Computed values

ωB97M-V//ωB97X-D3(BJ) gives gaseous SiH2(OMe2) (name: (dimethyl ether)dihydridosilicon) a Si 3p contribution to the orbital occupied by the extra electron in the fragmented anion of 99 % and an RMS radius of the excess-electron orbital in the fragmented anion of 2.0 Å.
ωB97M-V//ωB97X-D3(BJ) predicts that gaseous SiH2(PMe3) (name: dihydrido(trimethylphosphine)silicon) (remark: the ion is at best metastable) has a Si 3p contribution to the orbital occupied by the extra electron in the fragmented anion of 98 % and an RMS radius of the excess-electron orbital in the fragmented anion of 2.0 Å.